tetragonal Au2MnLa (P4/mmm), (001) plane strained biaxially by -1% by GGA-PBE => computed band gap 0.00 eV
w-BN (P63mc), +1% uniaxial strain along [0001] by GGA-PBE => computed band gap 5.25 eV [experimental value: unstrained BN (hexagonal (α-BN), P63/mmc): band gap = 6.0 eV (approximate)]